Simulation summary

## the gas-phase dissociation CrCpF → CrCp + F
ωB97M-V//ωB97X-D3(BJ) results
remark: not checked against measurements
bond dissociation energy (BDE) at 0 K: 5.67 eV

## WCl5 adsorbed on bare TiN(111), ending in Ti, coverage 1.08 per nm², intact
r²SCAN+rVV10 results
remark: the program warned about an electronic state; may include a change of the slab's magnetic state; the slab's magnetism is unchecked; the slab's magnetism is probably much exaggerated; at best metastable, as a reacted form is lower in r2SCAN+rVV10
energy cost of deforming the surface to its adsorbed geometry: 0.29 eV
energy cost of distorting the adsorbate from its free geometry to its adsorbed geometry: 2.32 eV
interaction energy of the strained adsorbate and surface in the distortion/interaction analysis: -10.68 eV
non-local van der Waals contribution to the adsorption energy: -0.82 eV
change in zero-point energy upon adsorption: 0.02 eV
highest normal-mode wavenumber of the adsorbate in the harmonic approximation: 326 cm^-1

## orthorhombic (Pca2_1) Hf0.5Zr0.5O2(001) ferroelectric capacitor with W(110) electrodes at zero bias, 8 cation planes thick, ordered alloy, bcc W strained to fit the film, abrupt single-domain model, polarization counted from cubic fluorite, with 1/2 F added for each outermost cation at its top interface, at the top electrode
RPBE on r²SCAN+rVV10 geometries results
remark: the same calculation in r2SCAN+rVV10 missed its lab check; includes any change in the interface's bonding
switching-induced shift of the electron injection barrier (P away from minus toward the electrode): -0.75 eV

## Pca2₁ ZrO2 with 3.12% Be on cation sites, compensated by vacancies on 1.56% of O sites, (001) film at 0% biaxial strain, one quasi-random Zr31BeO63 cell, uniform polarization reversal with oxygen crossing the cation planes, through Pbcm
r²SCAN+rVV10 results
saddle-point volume per cation site: 32.93 Å^3
calculated energy gap (at the transition state): 3.47 eV